DFT results

Compound; Symmetry; Method; Calculated band gap [eV]
monoclinic HfCu₂S₃; C2/m, #12; HSE06; 1.73
hexagonal TiHfB₄; P6/mmm, #191; TM; 0.00